1. stannite Cu2CdSnS4 [I-42m]: LDA E_form -0.52 eV per atom
2. rhombohedral La6TeS12 [#148]: r2SCAN lowest ω_opt(Γ) (< 0 if imaginary) 59.83 cm^-1